ReMo2S4Se2 [Cm], +1.5% biaxial strain in the (001) plane, other dimensions held by rev-vdW-DF2 -> energy relative to the unstrained structure 2.204 meV atom⁻¹, average of the two in-plane principal stresses (tension taken as positive) 1.316 GPa
Sn3Pb4S6Se [Cm], +2% uniaxial strain along [010] by PBEsol -> energy relative to the unstrained structure 1.800 meV atom⁻¹, σ (uniaxial, tension positive) 1.227 GPa
AlIn4P4Sb [R3m], -1% uniaxial strain along [0001] by mBEEF -> energy relative to the unstrained structure 1.478 meV atom⁻¹, σ (uniaxial, tension positive) -0.979 GPa
Pb7SSe4Te2 [R-3m], +0.8% uniaxial strain along [11-20] by r²SCAN -> energy relative to the unstrained structure 0.324 meV atom⁻¹, σ (uniaxial, tension positive) 0.442 GPa
Ni5Fe3 [R-3m], -1.6% biaxial strain in the (0001) plane by PET-OMat-S (machine-learned potential) -> energy relative to the unstrained structure 7.073 meV atom⁻¹, average of the two in-plane principal stresses (tension taken as positive) -6.213 GPa
monoclinic Cu2GeS3 [Cc], -3% biaxial strain in the (100) plane, other dimensions held by r²SCAN (remark: doubtful: two programs disagree under PBEsol) -> energy relative to the unstrained structure 22.77 meV atom⁻¹
kesterite CZTSe, +2.25% biaxial strain in the (110) plane, other dimensions held by r²SCAN -> energy relative to the unstrained structure 10.09 meV atom⁻¹, average of the two in-plane principal stresses (tension taken as positive) 3.025 GPa
AlFe7 [I4/mmm], +2.4% biaxial strain in the (001) plane by MACE-MPA-0 (machine-learned potential) -> energy relative to the unstrained structure 8.876 meV atom⁻¹, average of the two in-plane principal stresses (tension taken as positive) 4.898 GPa
ordered SnS0.25Se0.75 [C2/m], -1.6% uniaxial strain along [001] by optB86b-vdW -> energy relative to the unstrained structure 1.220 meV atom⁻¹, σ (uniaxial, tension positive) -0.894 GPa
In2KCsF6 [R3], +0.8% biaxial strain in the (10-10) plane by r²SCAN -> energy relative to the unstrained structure 0.113 meV atom⁻¹, average of the two in-plane principal stresses (tension taken as positive) 0.300 GPa
Y4In2O [P21/m], +2% biaxial strain in the (001) plane by MACE-MPA-0 (machine-learned potential) -> energy relative to the unstrained structure 4.941 meV atom⁻¹, average of the two in-plane principal stresses (tension taken as positive) 1.433 GPa
AlIr3 [I4/mcm], +2% biaxial strain in the (001) plane by PET-MAD-S 1.6 (machine-learned potential) -> energy relative to the unstrained structure 15.37 meV atom⁻¹, average of the two in-plane principal stresses (tension taken as positive) 8.211 GPa